With DFT-r2SCAN, we obtain for Fe1 S5 Th2 [C2/c] a volume of 22 Å³/atom.

Calculations on I6 Mn1 Ti2 [P3̄m1] with r2SCAN+U+rVV10 yield a computed band gap of 1.9 eV.

With r2SCAN+rVV10, we obtain for C1 Li5 Nd4 [I4mm] a volume of 25 Å³/atom.

With DFT-HSE06, we obtain for potassium iodate [R3c] a net magnetic moment of 0.0 μB/atom.

Calculations on C2 Ir1 N2 Zn1 [Cmcm] with DFT-r2SCAN yield a density of 5.39 g/cm³, a cohesive energy of 5.33 eV/atom and a states at Fermi level of 0.093 per eV per atom.

With a learned potential, on a structure that the potential relaxed and DFT didn't, we obtain for Bi1 Li1 Se2 [Pnnm] a volume by a learned potential, on a structure that it relaxed and DFT didn't of 24.09 Å³ per atom, a formation energy by a learned potential, on a structure that it relaxed and DFT didn't of -0.696 eV per atom and an energy above rivals by a learned potential, on a structure that it relaxed and DFT didn't of 52 meV per atom.

With DFT-r2SCAN, we obtain for Co1 Fe3 Si2 [P3̄m1] a largest atomic moment of 2.81 μB, a magnetisation of 0.93 T, a size of the spin polarisation at Fermi level of 63 % and a lead of parallel spins over the best other order of 19 meV per magnetic atom.

With DFT-r2SCAN, we obtain for Au1 K1 Se1 [P6₃/mmc] a density of 6.41 g/cm³, an energy above competing phases of 72 meV/atom, a cohesive energy of 3.04 eV/atom and a states at Fermi level of 0.035 per eV per atom.

With DFT-r2SCAN, we obtain for N2 Th1 Y1 [I4₁/amd] a net magnetic moment of 0.0 μB/atom.

With DFT-r2SCAN, we obtain for Fe8 N7 [R3̄m] a density of 5.55 g/cm³, an energy above competing phases of 81 meV/atom, a cohesive energy of 4.78 eV/atom and a states at Fermi level of 0.32 per eV per atom.

With PET-OMat, harmonic (on a structure that the potential relaxed and DFT didn't), we obtain for Ca2 F12 Ni3 [R3̄] a lowest optical phonon at Γ (negative if imaginary) by a learned potential of 87 cm⁻¹, a highest phonon at Γ without the LO shift by a learned potential of 631 cm⁻¹, a lowest phonon among the waves that double the cell (negative if imaginary) by a learned potential of 47 cm⁻¹, a most imaginary phonon (negative, or 0 if there is none) by a learned potential of 0 cm⁻¹, a top of the phonon spectrum by a learned potential of 635 cm⁻¹ and a mean phonon frequency by a learned potential of 282 cm⁻¹.

Calculations on Au3 Pt1 [R3̄m] with DFT-r2SCAN yield a volume of 17 Å³/atom.